Cs₃Tl₅ (P4/mmm)
functional: r2SCAN+rVV10
mean atomic volume: 44.5 A^3/atom

PICl₆ (P-42₁m)
functional: r2SCAN+D4
mean atomic volume: 30.9 A^3/atom

PtCu₂Be₃ (R3m)
functional: DFT (r2SCAN)
mean atomic volume: 10.2 A^3/atom

MgGa₂Ge₂O₈ (Cmce)
functional: DFT (r2SCAN)
mean atomic volume: 10.4 A^3/atom